Crystal & Space group & Theory & Remark & ΔHf [eV atom⁻¹] \\
\hline
MnVLaP2 & I-4m2, #119 & RPA@PBEsol & doubtful: it includes the strain energy of another functional's geometry & -0.97 \\
HfZrIr2Co2In2 & P-4m2 & r2SCAN & - & -0.56 \\
PtHfSSe3 & Cm, #8 & PET-OMAD-S+D3(BJ) (machine-learned potential) & - & -0.86 \\
Au4InSn2Sb & I4/mmm & PET-OMat-S (machine-learned potential) & - & -0.13 \\
CdBaNaSb & P-43m, #215 & mBEEF & doubtful: it includes the strain energy of another functional's geometry & -0.49 \\
NiPdTa2Si4 & Pm, #6 & LDA & doubtful: it includes the strain energy of another functional's geometry & -0.39 \\
IrYP & P-6m2, #187 & r2SCAN & - & -1.31 \\
HgK2Cl4 & C2/m, #12 & MS1 & - & -1.45 \\
PbSnBe2PAs3 & P1, #1 & PET-OMat-S (machine-learned potential) & - & -0.11 \\
BeMgO2 & I-42d & PBEsol & - & -2.69 \\
ordered Zr1.5Ti0.5TaGe2 & Amm2, #38 & TM & doubtful: it includes the strain energy of another functional's geometry & -0.82 \\
Al2Cu4AgNi5 & Cm, #8 & PBEsol & - & -0.20 \\
Mg2Ge3ZnS6 & P2/m & r2SCAN+D3(BJ) & doubtful: it includes the strain energy of another functional's geometry & -0.79 \\
Mg2HgZnS4 & R3m & PBEsol+D3(BJ) & doubtful: it includes the strain energy of another functional's geometry & -1.00 \\
NbTi3C2N2 & R3m, #160 & PBEsol & - & -1.31 \\
BaNiBr6 & R-3m & WC & doubtful: it includes the strain energy of another functional's geometry & -1.07 \\